tetragonal intermetallic TaVW4 (P4/mmm, #123), (110) facet, thickness t = 6.7 Å / GGA-PBEsol / surface formation energy 3.5 J/m2
tetragonal AcSbOSe2 (P4/nmm, #129) / rVV10 / lowest Γ-point phonon frequency excluding acoustic modes (imaginary reported as negative) -113.8 1/cm
orthorhombic Zr3GaSe (zirconium gallium selenide) (Cmcm, #63) / r²SCAN / electronic density of states near the Fermi level (within about 0.4 eV) 0.629 states/eV per atom / Voigt–Reuss–Hill shear modulus 39.52 GPa / VRH Young's modulus 106.3 GPa / Poisson's ratio from the Hill-averaged bulk and shear moduli 0.344 / longitudinal wave velocity of the polycrystalline aggregate 5.015 km s⁻¹ / speed of sound (shear waves, polycrystal) 2.443 km s⁻¹
rhombohedral WRuNiSi3 (tungsten ruthenium nickel silicide) (R3m, #160), (11-20) facet, thickness t = 7.8 Å / r2SCAN+rVV10 / electronic density of states near the Fermi level (within about 0.2 eV) 0.412 states/eV per atom
In3Ga5As8 (R3m), neutral As vacancy (site 3 of 8), 48-atom cell / HSE / calculated energy separation between the highest filled and lowest empty states 0.000 eV
orthorhombic InGaSb2 (indium gallium antimonide) (Pmc21, #26), Pb_In, 1 in every 8 substituted / r²SCAN (remark: doubtful) / substitution energy 1.0 eV
In3SbSe2 (I4/mmm), neutral Sb-on-In antisite (next to 1 Sb and 5 Se), 30-atom cell / r2SCAN+SOC / electronic density of states near the Fermi level (within about 0.4 eV) 0.299 states/eV per atom
MgRhCuSn (F-43m), (110) surface, 11.1 Å film / GGA-PBEsol / surface formation energy 1.1 J/m2
intermetallic MgY4In3, (100) thin film, ~10 Å thick ({110} of the parent cubic lattice), outermost In replaced by Ga / HSE / calculated energy gap 0.0 eV
NiSnO3 (R-3), (10-11) surface, 8.6 Å film / GGA-PBEsol / magnetic moment 0.4 μB per atom
tetragonal Rb2OsCl4Br2 (I4/mmm, #139), (100) facet, thickness t = 10.7 Å / r²SCAN / surface formation energy 0.1 J/m2
monoclinic intermetallic Pt5PdCu6 (P2/m, #10) / GGA-PBEsol / volume 13 Å³ per atom
rhombohedral CsBiSTe (R3m, #160), (11-20) facet, thickness t = 13.0 Å / DFT-LDA (remark: doubtful: it includes the strain energy of another functional's geometry) / surface formation energy 0.4 J/m2
tetragonal La4Zn2O (lanthanum zinc oxide) (I4/mmm, #139), (001) facet, thickness t = 14.6 Å / r²SCAN / surface formation energy 0.8 J/m2
half-Heusler NaCdAs / PET-MAD-S 1.6 (machine-learned potential) / Voigt–Reuss–Hill shear modulus 26.36 GPa / VRH Young's modulus 65.98 GPa / C11 81.24 GPa / C12 25.81 GPa / C44 25.49 GPa / Poisson's ratio from the Hill-averaged bulk and shear moduli 0.252
orthorhombic intermetallic CaRuGa2 (Pnma, #62) / HISS / calculated energy gap 0.0 eV
PtPd2Ag6 (C2/m), (100) surface, 8.4 Å film / HSE (remark: doubtful: it includes the strain energy of another functional's geometry) / surface formation energy 1.1 J/m2
triclinic Zr7As4 (zirconium arsenide) (P-1, #2), neutral As_i, Zr-rich limit, 44-atom supercell / r²SCAN / energy of formation 4.3 eV
orthorhombic intermetallic ZrGa2 (Cmmm, #65), (010) facet, thickness t = 6.4 Å / r²SCAN (remark: doubtful) / WF 4.0 eV
monoclinic HfSn2S2TeSe3 (Cm, #8) / rev-vdW-DF2 / density 5.983 g/cm^3 / average nearest-neighbor distance ⟨dNN⟩ 2.664 Å / lattice parameter a 14.11 Å / b lattice parameter 3.745 Å / unit-cell parameter c 9.153 Å / angle between the a and c axes of the conventional cell 104.3 degrees
rhombohedral intermetallic TaW6 (R-3, #148), (10-10) facet, thickness t = 6.8 Å / r2SCAN+D3(BJ) / electronic density of states near the Fermi level (within about 0.2 eV) 0.812 states/eV per atom
monoclinic Sc2Al4As5Se (C2, #5) / GGA-PBEsol / ΔEf -0.6 eV atom⁻¹
Ta2NbIn2Se6 (R32) / MACE-MPA-0 (machine-learned potential) / ΔEf -0.7 eV atom⁻¹
monoclinic HgZn7SeTe7 (Pm, #6), I_Te (site 3 of 7), 1 in every 14 substituted / DFT-LDA (remark: doubtful: it includes the strain energy of another functional's geometry) / substitution energy 0.6 eV